| crystal | space group | system | theory | remark | total nitrogen spin population [electrons] | total oxygen spin population [electrons] | total silicon spin population [electrons] |
|---|---|---|---|---|---|---|---|
| Si2N2O | Cmc21 | N on O's site next to N on O's site, charge -1, spin 1/2, about Cs symmetry | PBEsol on HSE06 geometries | this charge is never the stable one | 0.96 | 0.02 | 0.02 |